Calculated properties

compound  symmetry  theory  effective mass of electrons [m_e]
Eu₆TeO₁₂  R3̄, rhombohedral  r2SCAN meta-GGA  9.60
Li₄Ge  P2₁3, cubic  r2SCAN meta-GGA  0.40
K3Co(NO2)6  Fm-3  r2SCAN+U  5.30
CuFe2Cl6  Cc  r2SCAN+U+rVV10  43.00